* clean Ni(111), ordered monolayer of the amine C6H7N (R-NH2 → RNH2*, R = phenyl), 3.21 molecules per nm², 1 per cell: rev-vdW-DF2 (remark: not checked against measurements; uncertain by about 0.2 μB) adsorption-induced change in the spin magnetic moment of the ferromagnetic slab -0.2 μB per molecule
* clean Co(0001), ordered monolayer of the phosphonic acid C12H24F3O3P (R-PO(OH)2 → RPO3H* + ½ H2, R = 12,12,12-trifluorododecyl), 3.81 molecules per nm², 1 per cell: rev-vdW-DF2 (remark: not checked against measurements; uncertain by about 0.2 μB) adsorption-induced change in the spin magnetic moment of the ferromagnetic slab 0.0 μB per molecule